| formula | space group | method | refractive index anisotropy (Δn) | refraction index | lab value |
|---|---|---|---|---|---|
| orthorhombic LiSi2N3 | Cmc2_1 | r2SCAN, of the electrons alone, at long wavelengths | 0.042 | 2.005 | - |
| trigonal lutetium molybdenum oxide (Lu2MoO6) | P321 | r2SCANh, of the electrons alone, at long wavelengths | 0.042 | 2.140 | - |
| monoclinic AsIO5 | Cc | HSE06, of the electrons alone, at long wavelengths | 0.232 | 1.903 | - |
| orthorhombic Zn2SnGeN4 | Pmn2_1 | r2SCANh, of the electrons alone, at long wavelengths | 0.065 | 2.402 | - |
| orthorhombic magnesium zinc tin oxide (MgZnSnO4) | Imma | r2SCANh, of the electrons alone, at long wavelengths | 0.068 | 1.868 | - |
| Sr2CoO3 | Immm | HSE06, on the structure from r2SCAN+U+rVV10, of the electrons alone, at long wavelengths | 0.024 | 2.018 | - |
| rhombohedral cadmium manganese tin oxide (CdMn2SnO6) | R3 | HSE06, on the structure from r2SCAN, of the electrons alone, at long wavelengths | 0.124 | 2.668 | - |
| orthorhombic sodium copper arsenide (Na2CuAs) | Cmcm | HSEsol, of the electrons alone, at long wavelengths | 0.686 | 2.844 | - |
| orthorhombic SrTeO4 | Pbcn | HSE06, of the electrons alone, at long wavelengths | 0.112 | 1.727 | - |
| monoclinic LaTaO4 | - | HSE06, of the electrons alone, at long wavelengths | 0.045 | 2.092 | - |
| monoclinic HfO2 | P21/c | HSE06, of the electrons alone, at long wavelengths | 0.074 | 2.065 | HfO2 (monoclinic, P21/c): refractive index = 1.88 (film, at 630 nm, sputtered 120 min, 410 nm thick, spectrophotometry) |
| tetragonal Ca2CoSi2O7 | P-42_1m | HSE06, on the structure from r2SCAN+U, of the electrons alone, at long wavelengths | 0.022 | 1.682 | refractive index = 1.6764 (at 589 nm, greatest principal value) |
| monoclinic sodium gallium sulfide (Na3GaS3) | P2_1/c | r2SCAN, of the electrons alone, at long wavelengths | 0.035 | 1.914 | - |
| monoclinic Ca2Ge3O8 | C2/m | r2SCAN, of the electrons alone, at long wavelengths | 0.094 | 1.846 | - |
| Mg5Te4S | I-4m2 | r2SCAN, of the electrons alone, at long wavelengths | 0.015 | 2.198 | - |
| cubic pyrochlore Y2Ge2O7 | - | r2SCAN, of the electrons alone, at long wavelengths | 0.000 | 2.020 | Y2Ge2O7 (P41212): refractive index = 1.84 |
| monoclinic thallium aluminum fluoride (TlAlF4) | C2/c | PBE0, of the electrons alone, at long wavelengths | 0.099 | 1.617 | - |
| Mg3MnTe4 | I-42m | HSE06, on the structure from r2SCAN, of the electrons alone, at long wavelengths | 0.000 | 2.280 | - |
| tetragonal Ba3SiO5 | I4/mcm | HSE06, of the electrons alone, at long wavelengths | 0.008 | 1.839 | - |
| Sr2Ti3O8 | Cmm2 | HSE06, of the electrons alone, at long wavelengths | 0.029 | 2.165 | - |
| monoclinic nickel manganese oxide (Ni2Mn3O8) | C2/m | HSE06, on the structure from r2SCAN+U, of the electrons alone, at long wavelengths | 0.382 | 2.486 | - |
| rhombohedral Mg2GaSbO6 | R3 | r2SCAN, of the electrons alone, at long wavelengths | 0.078 | 1.858 | - |
| orthorhombic zinc gold fluoride (Zn2AuF5) | Cmcm | r2SCAN0, of the electrons alone, at long wavelengths | 0.018 | 1.599 | - |
| delafossite CuTaN2 | R-3m | r2SCAN, of the electrons alone, at long wavelengths | 0.405 | 3.656 | - |
| orthorhombic magnesium tantalum nitride (Mg2TaN3) | Cmc2_1 | r2SCAN, of the electrons alone, at long wavelengths | 0.083 | 2.211 | - |
| Ag2BeSiS4 | Pc | r2SCAN, of the electrons alone, at long wavelengths | 0.073 | 2.417 | - |
| double perovskite Sm2MgTiO6 | - | r2SCAN+U, of the electrons alone, at long wavelengths | 0.049 | 2.133 | - |
| defect chalcopyrite CdGa2S4 | I-4 | r2SCAN, of the electrons alone, at long wavelengths | 0.006 | 2.315 | refractive index = 2.3 (single crystal, at 500 nm, in the basal plane) |
| monoclinic lead zirconium oxide (PbZrO4) | P2/c | PBE0, of the electrons alone, at long wavelengths | 0.073 | 2.187 | - |
| cubic zinc beryllium telluride (Zn3BeTe4) | P-43m | HSEsol, of the electrons alone, at long wavelengths | 0.000 | 2.706 | - |
| Sr2Ge3O8 | C2/m | r2SCAN0, of the electrons alone, at long wavelengths | 0.064 | 1.773 | - |
| orthorhombic FeAs2S4 | Pnma | PBEsol+U, on the structure from r2SCAN, of the electrons alone, at long wavelengths | 0.924 | 3.340 | - |